First-principles data

antiparallel bilayer of GaSe-type AlS on GaS in AbbA BaaB stacking, sites lettered from the bottom, anions in capitals, strained to a common lattice | HSE06-D3(BJ) on r2SCAN+rVV10 geometries (remark: not checked against measurements) | electrostatic potential difference (vacuum above minus vacuum below) 8.5 mV
α-cristobalite SiO₂(101) surface with 4.9 single silanol groups per nm², Al atom (bonded to 2 C and Cl, and to O of the surface) of intact adsorbed [AlMe2Cl]2, coverage 0.61 per nm² | HSE06 ΔSCF on r2SCAN+rVV10 geometries (remark: not checked against measurements; partly dissociated, with a bond stretched by over 18%) | core-level Al 2p3/2 binding-energy shift (relative to Al bonded to 2 C and 2 Cl in gaseous [AlMe2Cl]2) -0.60 eV
monoclinic HfO2 [P21/c], Y on Hf's site next to Zr on Hf's site, charge 0, spin 1/2, about C1 symmetry, nucleus: O with 3 Hf at 2.04 to 2.16 Å, 2.74 Å from the atom with the most spin | hybrid DFT (HSE06) | Fermi contact hyperfine coupling a_iso of ¹⁷O -10.9 MHz | axial component of the ¹⁷O hyperfine tensor, (A∥ − A_iso)/2 -10.9 MHz | C_Q(¹⁷O) -1.37 MHz | asymmetry parameter of the electric-field-gradient (EFG) tensor 0.81 | net unpaired spin inside the atomic Voronoi polyhedron 0.062 electrons | s-projected spin magnetization within the atom's PAW sphere 0.002 electrons
outward hopping of N atoms at the TiSi(210) surface with Si/Ti termination, axes b < c < a, the most weakly bound atom of an adsorbed layer of 10.3 N atoms/nm² (10 per cell), with the others left on the surface, from its most stable site 2.15 to 4.3 Å deep to that up to 2.15 Å deep | rev-vdW-DF2 + harmonic transition-state theory (remark: not checked against measurements; the layer reconstructs the surface, and other reconstructions may be lower) | lg(k/s⁻¹) at 200 °C -0.2 | lg(k/s⁻¹) at 300 °C 2.1 | lg(k/s⁻¹) at 400 °C 3.7
amorphous InGaO_x (In/Ga = 1/2), Ga atom (bonded to 4 O; 3.69 Å from the defect) at an O vacancy (charge +2; the missing O was bonded to 3 Ga; nearest metals Ga at 2.0 Å, Ga at 2.1 Å, Ga at 2.2 Å, In at 3.2 Å and Ga at 3.7 Å) | LAK on r2SCAN geometries (remark: such values missed their lab check; a learned potential made the glass; includes a lasting rearrangement of the glass) | C_Q(⁷¹Ga) -20.8 MHz
grain-boundary diffusion of S along the (101̄2)[12̄10] symmetric tilt boundary of hcp Ru | RPBE (remark: the same calculation in r2SCAN missed its lab check) | E_m of the substitutional S–Ru vacancy pair along [12̄10] 1.70 eV | E_m of the substitutional S–Ru vacancy pair along [101̄1̄] 2.30 eV | sulfur interstitial or interstitialcy migration barrier in the [12̄10] direction 0.93 eV | sulfur interstitial or interstitialcy migration barrier in the [101̄1̄] direction 3.11 eV
elementary step MoCl₅* + Al* ⟶ MoCl₄* + AlCl* on Al-precovered Mo(110) at 14.3 Al per nm², 1.12 nm² cell | optB88-vdW//rev-vdW-DF2 (remark: the same calculation in rev-vdW-DF2 missed its lab check on clean surfaces' barriers; a lower path, on which other bonds change too, may exist; the clean surface's value is doubtful) | change in transition-state energy from the clean surface, with both energies relative to the gas 2.83 eV
rhombohedral perovskite LaAlO₃, Moᵢ | DFT (r2SCAN) (remark: this charge state isn't settled) | Q_Bader(Mo), q = +2 1.38 e | Q_Bader(Mo), q = +1 1.08 e
one Ag adatom at the triangular-microfaceted B step of the Au(111) surface | r2SCAN+rVV10 (remark: this method missed its lab check on barriers) | upper-terrace surface diffusion activation energy, hop mechanism 0.078 eV | migration barrier along the step bottom, by hopping 0.280 eV | step-descent barrier by hopping, from the upper step edge 0.329 eV | E_ES (hopping), descent saddle relative to terrace saddle 0.215 eV | descent saddle-point energy for the exchange mechanism, relative to the upper-edge adsorption site 0.306 eV | Schwoebel barrier for exchange at the step edge (descent saddle less terrace saddle) 0.192 eV
the reaction Ru(EtCp)2* → Ru(cyclo[C(CHCH3)CHCHCHCH])(EtCp)* + H* on Al-terminated RuAl(100) precovered with 22.3 Ru per nm², 1.61 nm² cell | rev-vdW-DF2 (remark: the search may have missed a lower arrangement of the layer) | C-H bond length in the transition state (breaking bond) 1.50 Å | abs(ν_imag) at the TS, rigid slab 730 1/cm | q_ads(TS), net Bader charge -0.95 e | ΔZPE‡ (forward) -0.10 eV
LaF₃(0001), ligand transfer F* + SiHCl3 → Cl* + SiHFCl2, which hands Cl to a top La atom (originally bonded to 9 F), 1.33 nm² cell | r2SCAN+rVV10 (remark: this method missed its lab check on barriers; a higher saddle may lie on the way; a more strongly bound state lies off this path; other bonds change too) | overall barrier height with desorption, max(E_j − E_i) for state j after state i 0.52 eV
corundum (Al₂O₃), (C(Al)–Ge(Al)) defect complex, charge -1, spin 1/2, about C3 symmetry, nucleus: O with 3 Al at 1.84 to 1.93 Å and 1 Ge at 1.89 Å, 1.89 Å from the atom with the most spin, mean of 3 alike | r2SCAN on HSE06 geometries (remark: this charge is never the stable one) | C_Q(¹⁷O) 1.88 MHz | net unpaired spin inside the atomic Voronoi polyhedron 0.099 electrons
reaction SiCl* → Cl* + Si* on Si-terminated NbSi2(10-12) precovered with 3.9 N per nm², 1.53 nm² cell | rev-vdW-DF2 (remark: this method missed its lab check on clean surfaces' barriers; the surface itself rearranges; the layer has a lower arrangement that the search missed; the search may have missed a lower arrangement of the layer) | activation energy from the adsorbed reactant 0.41 eV
Hf-substituted wurtzite AlN (cation-site fraction 6.25%) with compensating cation vacancies (cation-site fraction 2.08%), (0001) film at 0% biaxial strain, one quasi-random Al44Hf3N48 cell, uniform polarization reversal through the layered hexagonal structure | DFT (LDA) (remark: not checked against measurements) | energy barrier for polarization reversal 323.2 meV per formula unit | energy of the switched state relative to the initial state, with the dopant sites unchanged 2.4 meV per formula unit | P_s = ΔP/2 along the c axis 129.1 μC/cm2
monoclinic ZrO₂ [P2₁/c, monoclinic], (Mg(Zr)–Hᵢ) defect complex, charge 0, spin 1/2, about C1 symmetry, nucleus: Zr with 7 O at 2.08 to 2.19 Å, 2.08 Å from the atom with the most spin | hybrid DFT (HSE06) (remark: this charge is never the stable one; the isotropic part is numerically unsure by about 3 MHz; the isotropic part lacks core polarization) | ⁹¹Zr Fermi contact term A_iso 13.5 MHz
the reaction Ir(EtCp)(cod)* → Ir(cyclo[C(CHCH3)CHCHCHCH])(cod)* + H* on Ir(211) precovered with 5.5 H per nm², 1.82 nm² cell, cod: 1,5-cyclooctadiene | r2SCAN+rVV10//rev-vdW-DF2 (remark: the same calculation in rev-vdW-DF2 missed its lab check on clean surfaces' barriers; an adsorbate's ring lies on the surface, and has nearly left its metal) | activation energy from the adsorbed reactant 0.63 eV
bulk diffusion of Mo in fcc Rh | RPBE (remark: the same calculation in r2SCAN missed its lab check) | activation energy of diffusion, E_a, with any defect formation energy included 3.68 eV
HfO₂ in the tetragonal P42/nmc structure with Er replacing 6.25% of the cations, charge-balanced by vacancies on 1.56% of the O sites, clamped to the polar phase's (111) plane at -2% biaxial strain, in its own lowest orientation, one quasi-random Hf30Er2O63 cell | HSE06 on r2SCAN+rVV10 geometries (remark: not checked against measurements; the tetragonal cell is distorted, and is tetragonal only on average; 4f levels left out) | HOMO energy relative to the polar Pca2_1 film, anion-aligned -0.08 eV | conduction band minimum relative to that of the polar Pca21 film (aligned at the anions) 1.03 eV
TaN [P6̄2m, hexagonal], vacancy-mediated migration of iridium, on Ta's site, paired with a vacancy of Ta, rich limits set by the pure elements or spontaneous vacancies, ignoring other compounds | PBEsol on r2SCAN geometries (remark: the same calculation in r2SCAN missed its lab check; may not be converged with the cell's size; diffusion in real samples may be far faster) | diffusion activation energy at the equilibrium vacancy concentration under Ta-rich conditions 6.53 eV | diffusion activation energy at the equilibrium vacancy concentration under N-rich conditions 3.84 eV
hexagonal La₂O₃(0001) dosed from the pristine state to 3.3 adsorbed HCl per nm², 1.20 nm² cell | r2SCAN+rVV10 (remark: a rebuilt layer, which a real surface needn't reach; from a provisional projection) | average ICOHP of the Cl-La bonds for added Cl coordinated to 3 La -2.21 eV | ⟨ICOBI⟩(Cl–La), added Cl, CN_La = 3 0.34
beta-Ga2O3 [C2/m], Sn on Ga's site next to a vacancy of Ga, charge -1, spin 1/2, on the Ga site with 4 O at a mean 1.84 Å and the Ga site with 4 O at a mean 1.84 Å, about Cs symmetry, nucleus: O with 3 Ga at 1.86 to 2.04 Å, 2.73 Å from the atom with the most spin, mean of 2 alike | DD-PBE0 on HSE06 geometries (remark: this charge is never the stable one) | Fermi contact hyperfine coupling a_iso of ¹⁷O -3.55 MHz | axial component of the ¹⁷O hyperfine tensor, (A∥ − A_iso)/2 -4.94 MHz | C_Q(¹⁷O) -2.51 MHz | net unpaired spin inside the atomic Voronoi polyhedron 0.025 electrons
wurtzite AlN, (Mg(Al)–Zn(Al)) defect complex, charge -1, spin 1/2, about Cs symmetry, nucleus: N with 4 Al at 1.88 to 1.90 Å, 2.95 Å from the atom with the most spin, mean of 2 alike | DD-PBE0 on HSE06 geometries | isotropic ¹⁴N hfcc 1.71 MHz | axial part b of the ¹⁴N hyperfine interaction (A∥ = a_iso + 2b) 1.54 MHz | net unpaired spin inside the atomic Voronoi polyhedron 0.026 electrons
Si-I, Rh(Si), neutral, 1 unpaired electron | DFT (r2SCAN) (remark: rough, as its electronic state depends on the k-points) | minimum principal value of the onsite force-constant tensor Φ_ii of the rhodium atom 13.5 eV/Å² | Rh self-force constant in the principal direction of intermediate stiffness 13.5 eV/Å² | on-site force constant of Rh along the stiffest direction 16.4 eV/Å²
anatase TiO₂, Ni(Ti), charge +2, spin 1, about C2 symmetry, nucleus: Ni with 6 O at 1.84 to 1.86 Å, part of the defect, 1.84 Å from the atom with the most spin | hybrid DFT (HSE06) (remark: transition-metal guests' couplings missed their lab check; a lower, rearranged state exists) | ⁶¹Ni A-tensor principal value (smallest in magnitude) 13.6 MHz | ⁶¹Ni principal hyperfine coupling constant of intermediate magnitude 15.9 MHz | ⁶¹Ni principal hyperfine coupling constant (largest in magnitude) 24.8 MHz | core spin-polarization part of the ⁶¹Ni Fermi contact interaction 0.07 MHz